Computed values

* stannite-type copper zinc silicon sulfide, (103) face: r²SCAN surface energy 0.62 J/m2
* SrGa4O7 (C2/c): r²SCAN heat of formation -2.30 eV/atom
* hexagonal PtTi4N3 (P-6m2, No. 187): r²SCAN incompressibility 252 GPa
* orthorhombic Sm2CrNiSi4 (Pmmn, No. 59), (101) face: r²SCAN vacuum work function 3.00 eV
* monoclinic Y5N4 (C2/m, No. 12): r²SCAN heat of formation -1.73 eV/atom
* hexagonal HfZrO2 (P-6, No. 174), (11-20) face: r²SCAN surface energy 1.76 J/m2
* rhombohedral Fe3VO7 (R3, No. 146): r2SCAN+U shear elastic modulus 28 GPa, elastic modulus (E) 76 GPa
* monoclinic Au2RuSe3 (P21, No. 4): r2SCAN+rVV10 atomic volume 20.7 A^3/atom